Task: estimate the HSE06 result for B_Ga in GaSb (uncharged).
Answer: d(B–Sb) for the 4 closest Sb atoms 2.36 Å and longitudinal force constant ΦL(B–Sb) for the 4 Sb atoms nearest to B 4.4 eV/Å²